YPd5As (P4/mmm), (101) surface, ending in half a plane of Pd over Pd and Pd / r²SCAN / outward displacement of the outermost Pd atoms relative to the slab centre -0.25 angstrom
BaLaAgSe3 (Cmcm), (130) surface, ending in Ag over BaSe / r2SCAN+rVV10 / outward displacement of the outermost Ag atoms relative to the slab centre -0.39 angstrom
(01-12) rhombohedral CoZrF6 surface, terminated by a half layer of F, with 2 F and CoZr beneath / r2SCAN+U / outward displacement of the outermost F atoms relative to the slab centre 0.01 angstrom
YOF (P21/c), (100) surface, ending in F over Y / r²SCAN / outward displacement of the outermost F atoms relative to the slab centre -0.12 angstrom
(001) orthorhombic BaAg2TiS4 surface (I222, orthorhombic), Ag-terminated, with 2 S beneath / r²SCAN / outward displacement of the outermost Ag atoms relative to the slab centre -0.22 angstrom
(10-10) hexagonal VSi2 surface, terminated by a half layer of V, with 2 Si beneath / r²SCAN / outward displacement of the outermost V atoms relative to the slab centre -0.17 angstrom
PaN (Fm-3m), (110) surface, ending in half a plane of PaN over PaN / r²SCAN / outward displacement of the outermost Pa atoms relative to the slab centre -0.26 angstrom / outward displacement of the outermost N atoms relative to the slab centre -0.31 angstrom
Ni2Te3O8 (C2/c), (100) surface, ending in half a plane of O over half a plane of Te, half a plane of O and O / r2SCAN+U / outward displacement of the outermost O atoms relative to the slab centre -0.57 angstrom
(100) tetragonal Zr8Si surface (I4/mmm, tetragonal), Zr-terminated, with 2 Zr beneath / r²SCAN / outward displacement of the outermost Zr atoms relative to the slab centre -0.19 angstrom
GaV4S8 (F-43m), (100) surface, ending in 4 S over 2 V / r²SCAN / outward displacement of the outermost S atoms relative to the slab centre 0.05 angstrom
(001) monoclinic ZnNbO3F surface (C2/m, monoclinic), O-terminated, with O and ZnNbF beneath / r²SCAN / outward displacement of the outermost O atoms relative to the slab centre -0.09 angstrom
(110) cubic Y3Ru4Ge13 surface (Pm-3n, cubic), terminated by a half layer of Ru2Ge, with 3 Ge beneath / r²SCAN / outward displacement of the outermost Ru atoms relative to the slab centre -0.22 angstrom / outward displacement of the outermost Ge atoms relative to the slab centre -1.24 angstrom
(110) orthorhombic BaSrCa2S4 surface (Imma, orthorhombic), BaSrCa2S4-terminated, with BaSrCa2S4 beneath / r2SCAN+rVV10 / outward displacement of the outermost Sr atoms relative to the slab centre -0.08 angstrom / outward displacement of the outermost Ca atoms relative to the slab centre -0.16 angstrom / outward displacement of the outermost Ba atoms relative to the slab centre 0.19 angstrom
(110) tetragonal CdSb2 surface (I4122, tetragonal), terminated by a half layer of Cd, with 2 Sb beneath / r2SCAN+rVV10 / outward displacement of the outermost Cd atoms relative to the slab centre -0.87 angstrom
CaMn2As2 (P-3m1), (10-11) surface, ending in Mn over As / r²SCAN / outward displacement of the outermost Mn atoms relative to the slab centre -0.34 angstrom
(10-11) rhombohedral ScRh3Si7 surface (R-3c, rhombohedral), terminated by a half layer of RhSi, with Si, Si, RhSi and Sc beneath / r²SCAN / outward displacement of the outermost Si atoms relative to the slab centre -0.04 angstrom / outward displacement of the outermost Rh atoms relative to the slab centre -0.39 angstrom
Al2(SeO4)3 (R-3), (10-14) surface, ending in O over O and AlO / r²SCAN / outward displacement of the outermost O atoms relative to the slab centre 0.08 angstrom
(10-10) hexagonal K2GeF6 surface (P63mc, hexagonal), terminated by a half layer of K, with F beneath / r²SCAN / outward displacement of the outermost K atoms relative to the slab centre -0.34 angstrom
(10-10) Nb2CAs MAX phase surface, terminated by As (out of Nb2As), with 2 Nb (out of Nb2As) and 2 C beneath / r²SCAN / outward displacement of the outermost As atoms relative to the slab centre 0.12 angstrom
K2HgCl4·H2O (Pbam), (101) surface, ending in K over KH / r²SCAN / outward displacement of the outermost K atoms relative to the slab centre -0.21 angstrom
(0001) CaAl2Si2-type BaMg2As2 surface, terminated by a half layer of Ba, with As beneath / r2SCAN+rVV10 (remark: The ionisation energy lies outside the usual range, so it may be wrong) / outward displacement of the outermost Ba atoms relative to the slab centre -0.43 angstrom
Ti6PdSb (Pm-3), (110) surface, ending in half a plane of PdSb over 2 Ti / r²SCAN / outward displacement of the outermost Pd atoms relative to the slab centre -0.26 angstrom / outward displacement of the outermost Sb atoms relative to the slab centre 0.06 angstrom
(001) tetragonal Ba3V2O7 surface (I4/mmm, tetragonal), BaO-terminated, with VO2 beneath / r2SCAN+U (remark: The ionisation energy lies outside the usual range, so it may be wrong) / outward displacement of the outermost Ba atoms relative to the slab centre -0.01 angstrom / outward displacement of the outermost O atoms relative to the slab centre -0.01 angstrom
(100) cubic TiNbFe4 surface (F-43m, cubic), terminated by a half layer of Ti, with 2 Fe beneath / r²SCAN / outward displacement of the outermost Ti atoms relative to the slab centre -0.33 angstrom